{"compound": "tetragonal TaNi3", "method": "DFT-r2SCAN", "phonon-limited in-plane resistivity ρ_ab at 300 K [μΩ·cm]": 8.826, "phonon-limited resistivity along the c axis at 300 K [μΩ·cm]": 11.65, "EPC constant λ": 0.158, "electronic mean free path at T = 300 K [nm]": 14.63}
{"compound": "Au5Cd", "space_group": "P-62m, No. 189", "method": "DFT-r2SCAN", "phonon-limited in-plane resistivity ρ_ab at 300 K [μΩ·cm]": 5.780, "phonon-limited resistivity along the c axis at 300 K [μΩ·cm]": 4.968, "EPC constant λ": 0.307, "electronic mean free path at T = 300 K [nm]": 18.27}
{"compound": "TiNbAlC", "space_group": "P-3m1", "method": "DFT-PBEsol", "phonon-limited in-plane resistivity ρ_ab at 300 K [μΩ·cm]": 13.95, "phonon-limited resistivity along the c axis at 300 K [μΩ·cm]": 131.7, "EPC constant λ": 0.185, "electronic mean free path at T = 300 K [nm]": 12.58, "measured": "TiNbAlC (P63/mmc): resistivity 78 μΩ cm (300 K)"}
{"compound": "Sc3CoAl3Sn2", "space_group": "P-62m, No. 189", "method": "DFT-r2SCAN", "phonon-limited in-plane resistivity ρ_ab at 300 K [μΩ·cm]": 25.67, "phonon-limited resistivity along the c axis at 300 K [μΩ·cm]": 32.00, "EPC constant λ": 0.211, "electronic mean free path at T = 300 K [nm]": 9.729}
{"compound": "Ti3BC3", "space_group": "P4/mmm, No. 123", "method": "DFT-r2SCAN", "phonon-limited in-plane resistivity ρ_ab at 300 K [μΩ·cm]": 25.08, "phonon-limited resistivity along the c axis at 300 K [μΩ·cm]": 57.76, "EPC constant λ": 0.564, "electronic mean free path at T = 300 K [nm]": 6.939}
{"compound": "Ru3CuAl4", "space_group": "P4/mmm", "method": "DFT-r2SCAN", "phonon-limited in-plane resistivity ρ_ab at 300 K [μΩ·cm]": 8.539, "phonon-limited resistivity along the c axis at 300 K [μΩ·cm]": 16.52, "EPC constant λ": 0.203, "electronic mean free path at T = 300 K [nm]": 14.76}
{"compound": "D019 WIr3", "space_group": "P63/mmc", "method": "DFT-r2SCAN", "phonon-limited in-plane resistivity ρ_ab at 300 K [μΩ·cm]": 19.74, "phonon-limited resistivity along the c axis at 300 K [μΩ·cm]": 15.67, "EPC constant λ": 0.404, "electronic mean free path at T = 300 K [nm]": 6.668}
{"compound": "HfAgNiAl", "space_group": "P63mc, No. 186", "system": "on the lattice of HfPdNiAl", "method": "DFT-r2SCAN", "phonon-limited in-plane resistivity ρ_ab at 300 K [μΩ·cm]": 28.64, "phonon-limited resistivity along the c axis at 300 K [μΩ·cm]": 78.09, "EPC constant λ": 0.415, "electronic mean free path at T = 300 K [nm]": 5.081}